Simulation summary

Sc2ZrSn [P4/mmm], 119Sn Mössbauer spectrum
functional: r2SCAN
isomer shift against CaSnO3 or SnO2 (Sn): 1.52 mm/s
quadrupole splitting (Sn): -0.04 mm/s
field gradient Vzz (Sn): 0.52 ×10²¹ V/m²
field gradient's asymmetry (Sn): 0.00

Mg3P2 [P-3m1]
functional: r²SCAN shifted to the HSE06 gap
refractive index at 589 nm (across c): 3.09
refractive index at 589 nm (along c): 3.27

cubic TiNi4Cu [F-43m]
functional: r2SCAN
electrons per atom (filled shells, Ti 3d): 2.9
band centre from the Fermi level (filled shells, Ti 3d): -2.36 eV
electrons per atom (filled shells, Ni 3d): 8.9
band centre from the Fermi level (filled shells, Ni 3d): -2.21 eV
electrons per atom (filled shells, Cu 3d): 9.7
band centre from the Fermi level (filled shells, Cu 3d): -2.86 eV

hexagonal Nb5Ge3C [P63/mcm]
functional: r2SCAN
computed band gap: 0.00 eV

C2H8Co2O8P2 [P21/c]
functional: r²SCAN+rVV10
bulk over shear modulus: 2.91
longitudinal sound speed: 5.25 km/s
transverse sound speed: 2.55 km/s
mean sound speed: 2.86 km/s
Debye temperature: 408 K
minimum lattice thermal conductivity: 1.3 W/(m K)

monoclinic Y4AuTe2Se [P2/m]
functional: r²SCAN+rVV10
resistivity times mean free path along worst axis: 41.3 ×10⁻¹⁶ Ω m²

hexagonal Na3Ca3AlAs4 [P63mc]
functional: r²SCAN+rVV10
nearest neighbours (Al–As): 2.45 Å
nearest neighbours (Na–As): 2.84 Å
nearest neighbours (Ca–As): 3.02 Å

monoclinic Y2Pd5Au5 [C2/m]
functional: r2SCAN
states at the Fermi level: 0.28 per eV per atom

tetragonal Sc4TaCo5 [P4/mmm]
functional: r2SCAN
nearest neighbours (Ta–Co): 2.61 Å
nearest neighbours (Sc–Co): 2.68 Å

BiAl2S4 [P4/nnc]
functional: r²SCAN shifted to the HSE06 gap
onset of direct absorption at 1 per μm: 3.50 eV
computed onset above band gap: 0.12 eV
onset of direct absorption at 10 per μm: 3.60 eV
direct absorption at 589 nm: 0.00 per μm
efficiency of an ideal solar cell 0.5 μm thick by direct absorption: 1.2 %

C9H8CuN4O3 [P-1]
functional: r²SCAN+rVV10
elastic constant (C24): 14.8 GPa
elastic constant (C25): -1.1 GPa
elastic constant (C26): 1.5 GPa
elastic constant (C34): 14.0 GPa
elastic constant (C35): -4.8 GPa
elastic constant (C36): -2.0 GPa

CsIn7S9 [Pmmn]
functional: HSE06
computed band gap: 2.48 eV

monoclinic Ta2Te [C2/m]
functional: r2SCAN
unscreened plasma energy of free electrons: 2.33 eV
least unscreened plasma energy over polarisations: 2.14 eV
lowest plasmon: 20.75 eV
sunlight absorbed by an opaque piece: 45 %
daylight through a 10 nm film: 24 %
width of hyperbolic range: 0.00 eV

tetragonal Bi2O2IBr [P4mm]
functional: r²SCAN+rVV10
mean electron effective mass: 0.36 m_e

monoclinic AgCrZrS4 [P2/m]
functional: r2SCAN
nearest neighbours (Cr–S): 2.46 Å
nearest neighbours (Zr–S): 2.55 Å
nearest neighbours (Ag–S): 2.64 Å

cubic HfTiCoIr [F-43m]
functional: r2SCAN
nearest neighbours (Hf–Co): 2.73 Å
nearest neighbours (Ti–Co): 2.73 Å
nearest neighbours (Ti–Ir): 2.73 Å

tetragonal Sc4HfPd5 [P4/mmm]
functional: r2SCAN
formation energy: -0.84 eV/atom

orthorhombic LaPt3B [Imma]
functional: r2SCAN
formation energy: -0.92 eV/atom

hexagonal La3Rh2In3Ge [P-62m]
functional: r2SCAN
states at the Fermi level per eV per atom of its element (La 5d): 0.49
states at the Fermi level per eV per atom of its element (La 4f): 0.067
states at the Fermi level per eV per atom of its element (Rh 4d): 0.39
states at the Fermi level per eV per atom of its element (In 5s): 0.062
states at the Fermi level per eV per atom of its element (In 5p): 0.30
states at the Fermi level per eV per atom of its element (Ge 4s): 0.026

triclinic CH6Br3MnP [P1]
functional: r²SCAN+rVV10
volume: 16.2 Å³/atom

tetragonal CaCoRhB2 [I-4m2]
functional: r2SCAN
mean interband ε2 from 800 to 2500 nm: 28

tetragonal UNi4P2 [P42/mnm]
functional: r2SCAN
resistivity times mean free path along worst axis: 25.3 ×10⁻¹⁶ Ω m²

rhombohedral Ag3Sc3TiS8 [R-3m]
functional: r2SCAN
electrons per atom (filled shells, Ag 4d): 9.9
band centre from the valence band top (filled shells, Ag 4d): -2.91 eV
electrons per atom (filled shells, Sc 3d): 1.6
electrons per atom (filled shells, Ti 3d): 2.5
electrons per atom (filled shells, S 3p): 4.8
band centre from the valence band top (filled shells, S 3p): -2.80 eV

tetragonal La2MnPd4Ge3 [P-4m2]
functional: r2SCAN
mean Bader charge (La): 1.59 e
mean Bader charge (Mn): 0.66 e
mean Bader charge (Pd): -0.84 e
mean Bader charge (Ge): -0.16 e